Computed values

We ran B2GP-PLYP-D3(BJ)//ωB97X-D3(BJ) on gaseous FeCp(NH2) (name: amido(cyclopentadienyl)iron) (remark: not checked against measurements) and found that its ionisation energy (vertical) is 7.75 eV.

When the recoil ejection of Cl from the surface of Cl-Ge(111) with one Ge-Cl bond on each topmost Ge atom (primary knock-on atom Cl in the topmost position, 1 Cl–Ge bond to the slab, directed along the normal toward vacuum, 1.25 nm² cell, 0 K) is calculated with r2SCAN molecular dynamics (remark: this method missed its lab check on differences between elements' cohesive energies; from the kinematics of one elastic head-on hit from behind, so not a sputtering threshold), the minimum He projectile energy E_min for the threshold recoil is 10.7 eV, the minimum Ne projectile energy E_min for the threshold recoil is 4.21 eV, the minimum Ar projectile energy E_min for the threshold recoil is 3.91 eV, the minimum Kr projectile energy E_min for the threshold recoil is 4.66 eV, the minimum Xe projectile energy E_min for the threshold recoil is 5.81 eV and the threshold electron energy for knock-on ejection is 59.4 keV.

When CH2C(CH)CH2 adsorbed on the Mo (111) facet is calculated with RPBE//rev-vdW-DF2 (remark: the same calculation in rev-vdW-DF2 missed its lab check), the E_form using CH4 gas and H2 gas as references is 4.26 eV.

When a C atom (bonded to 2 N, and to 3 W of the surface) of intact adsorbed 1,3-dimethylimidazol-2-ylidene on clean W(110) surface (adsorbed at a surface density of 0.88 × 10¹⁴ per cm²) is calculated with r2SCAN on r2SCAN+rVV10 geometries, the C Bader charge (ground state) is 0.07 e, the final-state partial charge on C from Bader analysis, including the charge of the core hole is -0.54 e and the adsorbate Bader electron gain in the core-hole state (overstates charge transfer) is 0.86.

When the reaction AlH(CH3)2* + RuCl2(CO)3* → AlH(CH3)2Cl* + RuCl(CO)3* on Al-terminated RuAl(100) is calculated with harmonic transition-state theory on r2SCAN+rVV10//rev-vdW-DF2 (remark: the same calculation in rev-vdW-DF2 missed its lab check on barriers; close to its periodic image, so may depend on the cell's size; only an estimate, as no saddle converged), the log10(k_f/s⁻¹) at 200 °C, per site at unit coverages is 10.5, the log10(k_f/s⁻¹) at 300 °C, per site at unit coverages is 10.9, the log10(k_f/s⁻¹) at 400 °C, per site at unit coverages is 11.3 and the log10 of the reverse rate coefficient in s⁻¹ per surface site at 300 °C, for unit coverages of the reacting species is 4.9.

When gaseous AlFBr (name: bromofluoroaluminium) is calculated with B2GP-PLYP-D3(BJ)//ωB97X-D3(BJ), the first adiabatic ionization energy is 8.01 eV.

When Ge on S's site in wurtzite CdS (space group P63mc) is calculated with DD-RSH-CAM, the nearest-neighbour Ge–Cd distance, charge state 0 is 2.61 Å, the germanium displacement from the lattice site in the 0 charge state is 0.06 Å, the nearest-neighbour Ge–Cd distance, charge state -1 is 2.55 Å, the germanium displacement from the lattice site in the -1 charge state is 0.10 Å, the nearest-neighbour Ge–Cd distance, charge state -2 is 2.51 Å and the germanium displacement from the lattice site in the -2 charge state is 0.03 Å.

When chlorine substituting for arsenic in gallium arsenide (q = +2, n_def = 1 × 10²⁰ cm⁻³, no scattering by free carriers) is calculated with PBEsol (partly with r2SCAN force constants) + T-matrix and Boltzmann transport (remark: the same calculation in r2SCAN missed its lab check on dopants that give free carriers; the defect's scattering is probably a little low), the κ_lat at room temperature with the defect modeled as a pure force-constant perturbation is 18.4 W m-1 K-1.

We ran transition-state theory on ωB97M(2)//PBE0-D3(BJ) on the gas-phase reaction B(NiPr2)3 → BH(NiPr2)2 + iPrN=CMe2 (remark: not checked against measurements) and found that its log10 k∞ (s⁻¹) at 200 °C is -14.8, its log10 k∞ (s⁻¹) at 300 °C is -9.8 and its log10 k∞ (s⁻¹) at 400 °C is -6.2.

We ran r2SCAN molecular dynamics on one impact of a neutral 15 eV Ar atom on Si(100)-(2×1), with one F on each dimer atom (incident along the normal, on a line that passes 1.31 Å from Si 2.5 Å below the top and 0.63 Å from Si 3.9 Å below the top, slab at 0 K, depths below the host's highest atom, negative above it) (remark: one trajectory, not a mean) and found that its r(projectile–nearest atom) at t = 1.3 fs is 3.25 Å, its r(projectile–nearest atom) at t = 8.9 fs is 2.78 Å, its r(projectile–nearest atom) at t = 16.6 fs is 2.41 Å, its r(projectile–nearest atom) at t = 24.4 fs is 2.23 Å, its r(projectile–nearest atom) at t = 32.5 fs is 2.31 Å and its r(projectile–nearest atom) at t = 40.5 fs is 2.57 Å.

When the asymmetric 41.0° grain boundary (1 -11 7)/(3 -3 1) (Σ57) in fcc Cu is calculated with DFT (r2SCAN) (remark: not checked against measurements; a lower structure may exist), the grain boundary energy is 0.98 J m-2.

When Mo(HCl)(NH2)Cl adsorbed on Mo/N-terminated β-Mo2N(001) is calculated with rev-vdW-DF2 (remark: some starts fell apart, so it may be short-lived), the shortest Mo-Mo bond length at the adsorbate/surface interface is 2.28 Å, the shortest Cl–Mo bond length between adsorbate and surface is 2.51 Å, the shortest N–Mo bond length between adsorbate and surface is 2.14 Å, the max. Mo-Cl bond length (adsorbate) is 2.66 Å, the r(Cl–H) within the adsorbate is 1.31 Å and the r(Mo–N) within the adsorbate is 2.11 Å.

We ran a collision-limit estimate on ωB97M(2)//PBE0-D3(BJ) on the gas-phase reaction BMe2I → BMeI + Me (remark: not checked against measurements) and found that its maximum possible log10 k∞ at 200 °C, k∞ in s⁻¹ is -29.9, its maximum possible log10 k∞ at 300 °C, k∞ in s⁻¹ is -21.4 and its maximum possible log10 k∞ at 400 °C, k∞ in s⁻¹ is -15.5.

When a Zn atom (bonded to 3 O; to 4 O without the defect; 1.49 Å from the defect) at an O vacancy (charge 0; the missing O was bonded to 1 In, 1 Ga and 2 Zn; nearest metals Zn at 1.5 Å, Ga at 1.7 Å, In at 1.9 Å, Zn at 2.6 Å and Zn at 3.6 Å) in a-In–Ga–Zn–O with cation ratio In:Ga:Zn = 2:1:2 is calculated with DFT (r2SCAN) (remark: such values missed their lab check; a learned potential made the glass; the sign means little, as η is near 1), the ⁶⁷Zn quadrupolar coupling constant C_Q is 7.8 MHz and the asymmetry parameter of the nuclear quadrupole interaction is 0.90.

When an O atom (bonded to 1 In and 3 Zn; 3.77 Å from the defect) at interstitial H (charge -1; as a hydroxyl; nearest metals Zn at 2.5 Å, Zn at 2.6 Å, In at 2.7 Å, In at 2.9 Å and Zn at 2.9 Å) in a-In–Ga–Zn–O with cation ratio In:Ga:Zn = 2:1:3 is calculated with LAK on r2SCAN geometries (remark: such values missed their lab check; a learned potential made the glass; it may ionize in a larger cell; metals trap two of the electrons, and in HSE06 such forms are almost never as stable as charge +1), the C_Q(¹⁷O) is 2.29 MHz.

When a Zn atom (bonded to 4 O at 1.92 to 1.99 Å) in amorphous InGaZnO4 of low density (5.53 g/cm³) (defect-free, quenched sample 1) is calculated with r2SCAN with semicore states (remark: such values missed their lab check; a learned potential made the glass), the ⁶⁷Zn quadrupolar coupling constant C_Q is 26.2 MHz.